crystal; space group; method; atomic volume [Å³ per atom]
AuRbCsI; F-43m; OFR2; 39.9